First-principles data

1. LiScCu2 (Fm-3m), wavelength: 633, thickness: 10: PBE, for the best-conducting or the mean polarisation energy ħω_pl of the lowest plasma resonance (highest-conductivity or mean polarisation) 12.05 eV
2. ZnHfS3 (Cmc2_1): r²SCAN+rVV10 E_form -1.36 eV/atom